## ordered Si0.5Ge0.5 (Fmmm, orthorhombic)
r2SCAN results
volume: 22.6 Å³ per atom